{"compound": "Sc2TeSe", "space_group": "P63/mmc", "system": "I substituting for Te, 1 in 8", "method": "OFR2", "density of states within about 0.4 eV of the Fermi level [states/eV per atom]": 0.518}
{"compound": "cubic Fe₄ScTa", "space_group": "F4̄3m", "system": "neutral Nᵢ, 24-atom host supercell", "method": "HSE06", "density of states within about 0.4 eV of the Fermi level [states/eV per atom]": 0.371, "spin polarisation near the Fermi level [%]": 19.65, "net spin moment of the cell [μB]": 33.27, "largest spin moment on one atom [μB]": 2.951}
{"compound": "TaPd9InGa", "space_group": "I4/mmm", "method": "HSE03", "density of states within about 0.4 eV of the Fermi level [states/eV per atom]": 0.260}
{"compound": "monoclinic AgLa₂Si", "space_group": "P2₁/m", "method": "LDA", "density of states within about 0.2 eV of the Fermi level [states/eV per atom]": 1.074}
{"compound": "MgSO4", "space_group": "Pmn21", "method": "r2SCAN+D3(BJ)-ATM", "calculated widest gap near the Fermi level [eV]": 6.702, "calculated gap between filled and empty levels [eV]": 6.702}
{"compound": "cubic AgAuMgZr", "space_group": "F4̄3m", "method": "rMS-RPBEl", "density of states within about 0.4 eV of the Fermi level [states/eV per atom]": 0.466}
{"compound": "monoclinic MgNi₆Ti₅", "space_group": "C2/m", "system": "neutral v(Ti) (site 1 of 3), 24-atom simulation cell, with respect to the elemental phases", "method": "LDA", "remark": "doubtful: it includes the strain energy of another functional's geometry", "formation energy [eV]": 1.28}
{"compound": "rhombohedral Bi₂GeSnTe₅", "space_group": "R3m", "system": "neutral Ge(Sn), 36-atom host supercell", "method": "r2SCAN+rVV10", "calculated widest gap near the Fermi level [eV]": 0.350, "calculated gap between filled and empty levels [eV]": 0.350}
{"compound": "cubic Ag₃NbS₄", "space_group": "P4̄3m", "system": "Zn(Ag), 1 in every 12 substituted", "method": "r2SCAN", "net spin moment of the cell [μB]": 1, "largest spin moment on one atom [μB]": 0.286}
{"compound": "Ge7S2SeTe4", "space_group": "Cm", "system": "neutral Te interstitial, 42-atom cell, from the pure elements", "method": "r2SCAN", "remark": "doubtful: it includes the strain energy of another functional's geometry", "formation energy [eV]": 2.61}
{"compound": "tetragonal AgCa₃Mg₂(110)", "space_group": "P4/mmm", "system": "slab thickness = 10.5 Å", "method": "r2SCAN", "mean distance to the nearest neighbour [Å]": 3.193, "distance between the film's outermost nuclei [Å]": 8.536, "shortest distance between two atoms [Å]": 3.048}
{"compound": "monoclinic O₂Sr(010)", "space_group": "C2/c", "system": "slab thickness = 5.7 Å", "method": "HSE06", "electron affinity [eV]": 1.05}
{"compound": "Cd5SSe4", "space_group": "I-4", "system": "(100) surface, 14.3 Å film", "method": "r2SCAN", "electron affinity [eV]": 4.88}
{"compound": "trigonal HfS₆TaZr", "space_group": "P312", "system": "sheet, thickness 1 layer", "method": "HSE06+D3(BJ)", "calculated band gap [eV]": 0.00}
{"compound": "tetragonal Hf₂Rh₃Y", "space_group": "P4/mmm", "method": "vdW-DF3-opt1", "density of states within about 0.2 eV of the Fermi level [states/eV per atom]": 0.798}
{"compound": "V4MnIr5", "space_group": "P4/mmm", "method": "PBEsol", "density of states within about 0.4 eV of the Fermi level [states/eV per atom]": 1.065, "spin polarisation near the Fermi level [%]": 3.41}
{"compound": "cubic NiScSn(110)", "space_group": "F4̄3m", "system": "slab thickness = 6.5 Å", "method": "LDA", "density of states within about 0.2 eV of the Fermi level [states/eV per atom]": 0.998}
{"compound": "tetragonal Pd₉V₂Y", "space_group": "P4/mmm", "system": "neutral vanadium antisite on the Pd site (site 3 of 4), 24-atom host supercell", "method": "OFR2", "remark": "doubtful", "density of states within about 0.4 eV of the Fermi level [states/eV per atom]": 0.781, "spin polarisation near the Fermi level [%]": 32.62, "net spin moment of the cell [μB]": 2.829, "largest spin moment on one atom [μB]": 1.423}
{"compound": "orthorhombic BrClO₂Os", "space_group": "Fmm2", "method": "MS-PBEl", "remark": "doubtful: it includes the strain energy of another functional's geometry", "formation energy [eV/atom]": -0.46}
{"compound": "Na2PdNiO4", "space_group": "P2/m", "system": "Cu substituting for Pd, 25% Cu", "method": "BLYP", "density of states within about 0.4 eV of the Fermi level [states/eV per atom]": 0.292, "spin polarisation near the Fermi level [%]": 33.38, "net spin moment of the cell [μB]": 8.307, "largest spin moment on one atom [μB]": 1.276}
{"compound": "CrPd2O6", "system": "neutral Cr-on-Pd antisite in a sheet, 27-atom cell", "method": "PBEsol", "work function [eV]": 6.99}
{"compound": "monoclinic Mo₂Pt₅Rh₂(100)", "space_group": "C2/m", "system": "slab thickness = 16.5 Å", "method": "vdW-DF2", "remark": "doubtful: it includes the strain energy of another functional's geometry", "surface energy [J/m2]": 1.44}
{"compound": "monoclinic As₆BGa₄In", "space_group": "Pm", "method": "r2SCAN", "remark": "doubtful: the cell and its end members may not have kept one structure", "energy of mixing from In5BAs6 and Ga5BAs6 in the Pm structure [meV/atom]": 15.21}
{"compound": "tetragonal CN₃Zr₄(110)", "space_group": "P4/mmm", "system": "slab thickness = 6.9 Å", "method": "HSEsol", "work function [eV]": 2.41}
{"compound": "hexagonal AsCoNi(101̄0)", "space_group": "P6̄2m", "system": "slab thickness = 15.6 Å", "method": "HSE06", "work function [eV]": 4.86}
{"compound": "AlSb", "space_group": "F-43m", "method": "PBEsol", "bulk modulus [GPa]": 54, "experimental value": "bulk modulus 58.2 GPa (zincblende)"}
{"compound": "monoclinic FH₁₁La₄", "space_group": "Cm", "method": "LDA", "remark": "doubtful: it includes the strain energy of another functional's geometry", "formation energy [eV/atom]": -1.00}
{"compound": "cubic K₃NaNb₄O₁₂", "space_group": "Im3̄m", "method": "mBJ", "remark": "doubtful", "mean electron effective mass [m_e]": 0.50}
{"compound": "monoclinic GeO₂(100)", "space_group": "C2/m", "system": "slab thickness = 13.7 Å", "method": "SCAN+rVV10", "calculated smallest direct gap [eV]": 2.984, "experimental value": "bulk GeO2 (rutile, P42/mnm): band gap 4.68 eV"}
{"compound": "tetragonal BaP₂RhTi(100)", "space_group": "I4̄m2", "system": "slab thickness = 3.9 Å", "method": "PBEsol", "mean distance to the nearest neighbour [Å]": 2.486, "distance between the film's outermost nuclei [Å]": 4.710, "shortest distance between two atoms [Å]": 2.311}
{"compound": "CaZnSn", "space_group": "Pnma", "system": "(001) surface, 15.9 Å film", "method": "PBEsol", "surface energy [J/m2]": 0.95}
{"compound": "orthorhombic Al₃Ni₅", "space_group": "Cmmm", "method": "SevenNet-0 (machine-learned potential)", "formation energy [eV/atom]": -0.59}